Task: estimate the MACE-MPA-0 (machine-learned potential) result for orthorhombic CuCo$_5$Ti$_6$ (Immm).
Answer: bulk modulus 156 GPa

Task: estimate the GGA-PBEsol result for the monoclinic CdSbO$_2$Cl(110) surface (P2$_1$/m) (9.9-Å-thick slab).
Answer: electron affinity 3.76 eV

Task: estimate the HSE12 result for a (010) film of LuYO4 (about 7 Å thick (on the ordered crystal's own axes)).
Answer: calculated smallest direct gap 4.455 eV

Q: What does PET-OMat-S (machine-learned potential) give for the (001) surface of PdPS (P213) (14.5 Å film)?
A: The surface energy is 0.35 J/m2.

Q: What does rVV10 give for rhombohedral Bi$_8$Se$_5$Cl (R3m) (middle pair)?
A: The interaction energy of the pair (negative for attraction) is 0.375 eV.

Q: What does HISS give for orthorhombic Lu$_6$AsS$_4$ (Cmcm)?
A: The calculated band gap is 0.00 eV.

Q: What does MS2 give for the trigonal AlGaPAs(11-20) surface (P3m1) (5.9-Å-thick slab) (remark: doubtful: it includes the strain energy of another functional's geometry)?
A: The surface energy is 0.84 J/m2.

Task: estimate the HSE result for monoclinic NbTaO$_5$ (Cm).
Answer: lattice constant a 8.534 Å, lattice constant b 6.674 Å, lattice constant c 5.800 Å, density 4.707 g/cm³, mean distance to the nearest neighbour 1.855 Å and mean distance from Nb to its 5 nearest neighbours 1.919 Å

Q: What does rMGGAC give for Zn replacing Al (ZnAl) (site 3 of 3) in rhombohedral Al$_3$Cu$_4$ (R3m) (dopant: Zn, 16.7%)?
A: The density of states within about 0.4 eV of the Fermi level is 0.264 states/eV per atom.

Q: What does LDA give for tetragonal SnLaMg (P4/nmm) (remark: doubtful: it includes the strain energy of another functional's geometry)?
A: The formation energy is -0.59 eV/atom.

Q: What does LDA give for Ta replacing Sc (TaSc) (site 3 of 3) in monoclinic Ru$_6$ZrSc$_5$ (C2/m) (sublattice concentration 1/10) (remark: doubtful: it includes the strain energy of another functional's geometry)?
A: The substitution energy is -0.61 eV.

Task: estimate the r²SCAN result for Hf2CSe (P63/mmc).
Answer: density of states within about 0.2 eV of the Fermi level 0.168 states/eV per atom

Task: estimate the r²SCAN result for the (001) surface of Ni3Cu4 (C2/m) (5.2 Å film).
Answer: density of states within about 0.2 eV of the Fermi level 0.701 states/eV per atom, spin polarisation near the Fermi level -52.34 % and largest spin moment on one atom 0.733 μB

Q: What does HSE give for a neutral Rh vacancy defect (VRh) (5-fold site) in tetragonal Rh$_2$CaGe$_2$ (P4/nmm) (30-atom supercell, referenced to the pure elements) (remark: doubtful: it includes the strain energy of another functional's geometry)?
A: The formation energy is 1.72 eV.

Q: What does LDA give for the tetragonal MnMgGe(100) surface (P4/nmm) (9.6-Å-thick slab)?
A: The density of states within about 0.2 eV of the Fermi level is 0.726 states/eV per atom, the spin polarisation near the Fermi level is -13.63 % and the largest spin moment on one atom is 3.292 μB.

Task: estimate the HSE06+D3 result for a nanosheet of monoclinic AlNaP$_2$Se$_6$ (C2) (2-layer).
Answer: mean distance to the nearest neighbour 2.311 Å, height between the outermost atoms 10.41 Å and mean spacing of the layers 6.979 Å